Calculated properties

Within rev-vdW-DF2//r²SCAN+rVV10, the reaction C4H10O3P* + H2O → BuPO3H2 + OH* at a full inhibitor layer of butylphosphonic acid (bound by BuPO3H2 + OH* → PC4H10O3* + H2O; 4.5 per nm²) on hydroxylated monoclinic ZrO2(-111), with 4.5 bridging OH per nm² (1.33 nm² cell) (remark: r2SCAN+rVV10 missed its lab check on layers' densities and losses; a higher saddle may lie on the way; the reference surface relaxed to a lower form) is found to have an activation barrier (from the adsorbed state) of 0.71 eV and a transition-state energy (relative to the separated reactants) of 0.35 eV.
Within rev-vdW-DF2//r²SCAN+rVV10, the reaction HfCp2Me2 → C12H15Hf* + H* (by C-H scission; HfCp2Me2 = bis(cyclopentadienyl)dimethylhafnium) on Pt(111) (clean surface) (1.07 nm² supercell) (remark: r2SCAN+rVV10 missed its lab check on barriers; a lower, reacted state exists; its electronic state is in doubt) is found to have an activation barrier (from the adsorbed state) of 0.29 eV.
Within optB88-vdW//r²SCAN+rVV10, the reaction O-H* + SiMe2(NMe2)2 → O-SiMe2(NMe2)* + HNMe2 (SiMe2(NMe2)2 = bis(dimethylamino)dimethylsilane) on amorphous SiO2 surface bearing 4.1 OH groups per nm² (1.45 nm² supercell) (remark: r2SCAN+rVV10 missed its lab check on barriers; one patch of a glass that a learned potential made; the slab has a lower form) is found to have an activation barrier (from the adsorbed state) of 0.45 eV and a transition-state energy (relative to the separated reactants) of -0.99 eV.
The reaction Si-H* + Si2Cl6 → Si-Si(SiCl3)Cl2* + HCl on H-capped silicon (100)-(2×1) surface, one H on each atom of the dimers (1.18 nm² supercell) was studied in ωB97M-V//r²SCAN+rVV10 (remark: r2SCAN+rVV10 missed its lab check on barriers), where its activation barrier (from the adsorbed state) equals 2.10 eV and its transition-state energy (relative to the separated reactants) equals 1.45 eV.
The ligand transfer F* + Hacac → acac* + HF, which hands acac to a top Hf atom (originally bonded to 6 F) on HfF4(100) (1.52 nm² cell) was studied in HSE06-D3(BJ)//r²SCAN+rVV10 (remark: r2SCAN+rVV10 missed its lab check on barriers), where its activation barrier (from the adsorbed state) equals 0.66 eV, its transition-state energy (relative to the separated reactants) equals -1.24 eV, its reverse barrier (from the adsorbed products) equals 0.22 eV and its overall barrier (largest rise from any state to a later one, desorption included) equals 0.76 eV.
The reaction O-H* + O-Ti(NMe2)3* → (O)2Ti(NMe2)2* + HNMe2 (later ligand exchange; following O-H* + Ti(NMe2)4 → O-Ti(NMe2)3* + HNMe2; the grafted Ti is bonded to one O of the surface) on OH-terminated anatase TiO2(001) with 4.7 terminal OH groups per nm² (1.28 nm² surface cell) was studied in r²SCAN+rVV10 (remark: this method missed its lab check on barriers; may be largely strain), where its activation barrier (from an intermediate) equals 0.06 eV, its reverse barrier (from the adsorbed products) equals 0.37 eV and its overall barrier (largest rise from any state to a later one, desorption included) equals 0.34 eV.
The reaction SiCl4 → SiCl3* + Cl* on a-Si2N2O (NH2: 1.7 nm⁻², OH: 3.4 nm⁻², NH: 3.4 nm⁻²) (1.18 nm² supercell) was studied in rev-vdW-DF2//r²SCAN+rVV10 (remark: r2SCAN+rVV10 missed its lab check on barriers; its edge-sharing tetrahedra may be unusually reactive; one patch of a glass that a learned potential made; the slab has a lower form), where its activation barrier (from the adsorbed state) equals 0.60 eV and its transition-state energy (relative to the separated reactants) equals 0.21 eV.
The reaction O-H* + RuO4 → O-RuO3(OH)* on amorphous HfO2 surface bearing 6.7 OH groups per nm² (1.19 nm² supercell) was studied in r²SCAN+rVV10 (remark: this method missed its lab check on barriers; a structure isn't fully relaxed; one patch of a glass that a learned potential made), where its activation barrier (from the adsorbed state) equals 1.33 eV.
Within RPBE//r²SCAN+rVV10, the ligand transfer F* + Al(CH3)3 → CH3* + AlF(CH3)2, which hands CH3 to the added Zr atom (originally bonded to 6 F) on β-ZrF4(100) slab with one ZrF4 unit added (1.54 nm² surface cell) (remark: r2SCAN+rVV10 missed its lab check on barriers; a lower path may exist) is found to have an activation barrier (from the adsorbed state) of 0.67 eV, a transition-state energy (relative to the separated reactants) of 0.37 eV and a reverse barrier (from the adsorbed products) of 0.98 eV.
Within rev-vdW-DF2 on r²SCAN+rVV10 geometries, the reaction As-Se + H2O → As-OH + H-Se of one molecule with one As-Se bond in amorphous As2Se3 network (one scissile bond of 2.52 Å selected for a low-lying transition state, with 3 Se around the target As and 2 As around the leaving Se, whose other bond is at 87° to it) (remark: barely checked against measurements; a learned potential made the glass; probably about 0.2 eV too low, to judge by coupled cluster on molecules) is found to have an activation barrier (from the molecule's lowest state beside the bond) of 0.71 eV.
The reaction H(g) + Cl* → HCl(g) (abstraction by a radical) at a surface Ge atom on chlorine-passivated germanium (111) surface (1.25 nm² surface cell) was studied in HSE06-D3(BJ)//r²SCAN+rVV10 (remark: r2SCAN+rVV10 missed its lab check on barriers), where its activation barrier (from the adsorbed state) equals 0.13 eV, its transition-state energy (relative to the separated reactants) equals 0.11 eV, its reverse barrier (from the adsorbed products) equals 1.16 eV and its overall barrier (largest rise from any state to a later one, desorption included) equals 0.18 eV.
The etch step (*N)2(*NH)SiF + H2O(g) → (*N)2SiF(OH)···*NH2 (H2O adding across the Si-N back bond (to *NH)) on β-Si3N4(0001) with 6.0 F and 6.0 NH per nm² (1.50 nm² cell) was studied in HSE06-D3(BJ)//r²SCAN+rVV10 with a ωB97M-V cluster correction (remark: r2SCAN+rVV10 missed its lab check on barriers), where its activation barrier (from the adsorbed state) equals 1.77 eV, its transition-state energy (relative to the separated reactants) equals 1.40 eV and its reverse barrier equals 0.74 eV.
Within optB88-vdW//r²SCAN+rVV10, the reaction Mo(CO)5* + H2 → Mo(CO)5(H2) (which leaves the surface) on amorphous WO3 with 4.1 OH per nm² (a model of tungsten's native oxide), carrying the product of Mo(CO)6 → Mo(CO)5* + CO (1.46 nm² supercell) (remark: not checked against measurements; one patch of a glass that a learned potential made; the precursor's own reaction is doubtful) is found to have an activation barrier (from the adsorbed state) of 0.60 eV, a transition-state energy (relative to the separated reactants) of 0.45 eV, a reaction energy (from the separated reactants to the adsorbed products) of 0.04 eV, a reaction energy (from the separated reactants to the separated products) of 0.72 eV and a desorption energy of the gaseous product of 0.68 eV.
Within r²SCAN+rVV10, the reaction Ru(EtCp)2 → Ru(EtCp)* + EtCp* (Ru(EtCp)2 = bis(ethylcyclopentadienyl)ruthenium) on Ru(0001) slab carrying a complete H adlayer in the fcc hollows (1.01 nm² supercell) (remark: this method missed its lab check on barriers; crowded by its periodic images; the saddle may be that of another motion) is found to have an activation barrier (from the adsorbed state) of 2.06 eV and a transition-state energy (relative to the separated reactants) of 1.11 eV.
The reaction GeH4(g) → GeH3* + H* (dissociative adsorption) at the two atoms of one dimer (bare Si and bare Si) on adsorbate-free Si0.75Ge0.25(001)-(2×1) (2.41 nm² surface cell) was studied in rev-vdW-DF2//r²SCAN+rVV10 (remark: r2SCAN+rVV10 missed its lab check on barriers; one random arrangement of the alloy), where its activation barrier (from the adsorbed state) equals 0.50 eV, its transition-state energy (relative to the separated reactants) equals 0.01 eV, its reverse barrier equals 2.12 eV and its overall barrier (largest rise from any state to a later one) equals 0.50 eV.
Within PBE0-D3(BJ) on r²SCAN+rVV10 geometries, the reaction P=O + NH3 → P(NH2)-OH of one molecule with one P=O bond in BPSG dielectric containing three boron and two phosphorus atoms per 14 silicon atoms (represented by Si28B6P4O75) (3 typical bonds, averaged) (remark: barely checked against measurements; the glass is a bond-switching model; probably about 0.2 eV too low, to judge by coupled cluster on molecules; at some sites it includes the molecule's move from another atom, where it may react more easily) is found to have an activation barrier (from the molecule's lowest state beside the bond) of 1.47 eV.
The reaction [C2H5O]* + MoO2Cl2 → Cl* + [C2H5O]MoO2Cl at a full inhibitor layer of ethanol (bound by EtOH → C2H5O* + ½ H2; 6.7 per nm²) on bare (100) face of TiN (1.78 nm² supercell) was studied in rev-vdW-DF2//r²SCAN+rVV10 (remark: not checked against measurements; its electronic state is in doubt; the adsorbed precursor is ionized, so this holds only at about one per cell), where its activation barrier (from the adsorbed state) equals 1.77 eV.
The etch step *CoCl + *Cl → CoCl2(g) (the Co is an adatom, and takes Cl from the terrace) on Co(0001) whose terrace holds 7.1 Cl atoms per nm² (0.84 nm² surface cell) was studied in RPBE//r²SCAN+rVV10 (remark: not checked against measurements), where its activation barrier equals 0.10 eV.
The etch step *WF + *F → WF2(g) (the W is an adatom, and takes F from the terrace) on W(110) whose terrace holds 0.9 F atoms per nm² (1.13 nm² surface cell) was studied in rev-vdW-DF2//r²SCAN+rVV10 (remark: not checked against measurements), where its activation barrier equals 0.49 eV and its reverse barrier (from the adsorbed products) equals 0.72 eV.
Within RPBE//r²SCAN+rVV10, the reaction Si2H6(g) → Si2H5* + H* (dissociative adsorption) at the two atoms of one dimer (bare Ge and bare Ge) on clean, fully strained Ge0.875Sn0.125(001)-2×1, lattice-matched in plane to Ge (strain −1.9%) (2.56 nm² surface cell) (remark: r2SCAN+rVV10 missed its lab check on barriers; one random arrangement of the alloy) is found to have an activation barrier (from the adsorbed state) of 0.49 eV, a transition-state energy (relative to the separated reactants) of 0.78 eV, a reverse barrier of 1.43 eV and an overall barrier (largest rise from any state to a later one) of 0.78 eV.
The reaction O-H* + Ru(C6H6)(chd) → O-Ru(C6H6)(chd·H)* (Ru(C6H6)(chd) = (benzene)(1,3-cyclohexadiene)ruthenium) on amorphous Ta2O5 with 4.7 OH per nm² (1.27 nm² cell) was studied in ωB97M-V//r²SCAN+rVV10 (remark: r2SCAN+rVV10 missed its lab check on barriers; a lower path may exist; one patch of a glass that a learned potential made; the slab has a lower form), where its activation barrier (from the adsorbed state) equals 0.75 eV and its transition-state energy (relative to the separated reactants) equals -0.62 eV.
Within r²SCAN+rVV10, the etch step PF3(g) → F (on 1 Al) + PF2 (on 1 Al and 1 O) (PF3 breaking its P-F bond) on bare α-Al2O3(0001) (1.37 nm² cell) (remark: not checked against measurements) is found to have an activation barrier (from the adsorbed state) of 0.30 eV, a transition-state energy (relative to the separated reactants) of -0.53 eV and a reverse barrier of 1.54 eV.
The ligand transfer Cl* + Al(CH3)3 → CH3* + AlCl(CH3)2, which hands CH3 to a top Cu atom (originally bonded to 4 Cl) on CuCl2(001) facet (1.67 nm² surface cell) was studied in HSE06-D3(BJ)//r²SCAN+rVV10 (remark: r2SCAN+rVV10 missed its lab check on barriers; a higher saddle may lie on the way; a lower magnetic state may exist; a lower path may exist; a spin crossing wasn't calculated; its electronic state is in doubt), where its activation barrier (from the adsorbed state) equals 1.27 eV, its transition-state energy (relative to the separated reactants) equals 0.75 eV, its reverse barrier (from the adsorbed products) equals 0.44 eV and its overall barrier (largest rise from any state to a later one, desorption included) equals 1.27 eV.
Within RPBE//r²SCAN+rVV10, the reaction H* + H* → H2(g) (recombinative desorption) at the two atoms of one dimer (Si-H and Ge-H) on H-terminated Si(001)-(2×1) (2.36 nm² surface cell) (remark: r2SCAN+rVV10 missed its lab check on barriers; a higher saddle may lie on the way; other bonds change too; the surface rearranged as it relaxed) is found to have an activation barrier of 2.09 eV and a reverse barrier (from the adsorbed products) of 0.68 eV.